formula & case & theory & remark & core-level C 1s binding-energy shift (relative to C bonded to 3 H and O in gaseous SiPh(OMe)3) [eV] \\
\hline
silanol-terminated SiO2 (α-cristobalite, (101) face) with 4.9 single ≡Si–OH sites per nm² & C atom (in a molecule with no bond to the surface; bonded to 3 H and O; one of 3 alike) of intact adsorbed SiPh(OMe)3, coverage 0.61 per nm² & HSE06 ΔSCF on r²SCAN+rVV10 geometries & not checked against measurements & 0.37 \\